[transition-state theory on r2SCAN+rVV10] adsorbed Al monomer on Ta(110) stretched biaxially by 3% (remark: not checked against measurements): single-path hopping rate in the most favourable direction at 25 °C = 8400 s⁻¹, single-path hopping rate in the most favourable direction at 100 °C = 490000 s⁻¹, single-path hopping rate in the most favourable direction at 250 °C = 5e+07 s⁻¹, single-path hopping rate in the most favourable direction at 400 °C = 6.6e+08 s⁻¹
[transition-state theory on RPBE with r2SCAN+rVV10's prefactor] a single Mn adatom on Al(111) under 3% of biaxial compression (remark: not checked against measurements; only a scale, as the barrier is under 3 kT): single-path hopping rate in the most favourable direction at 25 °C = 9.1e+11 s⁻¹, single-path hopping rate in the most favourable direction at 100 °C = 1.1e+12 s⁻¹, single-path hopping rate in the most favourable direction at 250 °C = 1.3e+12 s⁻¹, single-path hopping rate in the most favourable direction at 400 °C = 1.5e+12 s⁻¹